According to GGA-PBEsol, palladium cluster (n = 6) on a bare theta-phase TaN(0001) substrate with an tantalum-terminated surface (non-reacted adsorption configuration) (remark: the same calculation in r2SCAN+rVV10 missed its lab check; a larger cell may hold a lower, longer shape) has an energy of the heaped or upright form less the flat-lying form of 2.44 eV.
According to rev-vdW-DF2, Cu6/Si0.5Ge0.5(100)-(2×1):H (one H per surface dimer atom) (non-reacted adsorption configuration) (remark: the same calculation in r2SCAN+rVV10 missed its lab check; a larger cell may hold a lower, longer shape; rests on an intact structure that is metastable against reacting with the surface; the flat form isn't level) has an energy of the heaped or upright form less the flat-lying form of -0.24 eV.
At the rev-vdW-DF2 level, Au 2-atom cluster on α-cristobalite SiO2(101) with 4.9 F per square nanometre (non-reacted adsorption configuration) (remark: the same calculation in r2SCAN+rVV10 missed its lab check) shows an energy of the heaped or upright form less the flat-lying form of -0.08 eV.
According to rev-vdW-DF2, a 3-atom Nb cluster on monolayer MoS2 (unreacted with the surface) (remark: the same calculation in r2SCAN+rVV10 missed its lab check; rests on an intact structure that is metastable against reacting with the surface) has an energy of the heaped or upright form less the flat-lying form of 1.67 eV.
At the rev-vdW-DF2 level, a 6-atom Cu cluster on bare bixbyite In2O3(111) (unreacted with the surface) (remark: the same calculation in r2SCAN+rVV10 missed its lab check) shows an energy of the heaped or upright form less the flat-lying form of -0.52 eV.
At the r²SCAN+rVV10 level, 4-atom bismuth cluster on the (111) surface of copper (non-reacted adsorption configuration) (remark: this method missed its lab check; a larger cell may hold a lower, longer shape) shows an energy of the heaped or upright form less the flat-lying form of 2.29 eV.
At the rev-vdW-DF2 level, Ti_4 supported on non-terminated Si(100) with a p(2×2) buckled-dimer structure (non-reacted adsorption configuration) (remark: the same calculation in r2SCAN+rVV10 missed its lab check; may include a change of the surface itself; an atom lies within the surface; a much lower form may have been missed; the flat form isn't level) shows an energy of the heaped or upright form less the flat-lying form of 1.25 eV.
According to r²SCAN+rVV10, a 4-atom Au cluster on bare β-Si3N4(0001) (unreacted with the surface) (remark: this method missed its lab check; the surface is metastable, as it has a lower form; the flat form isn't level) has an energy of the heaped or upright form less the flat-lying form of -0.18 eV.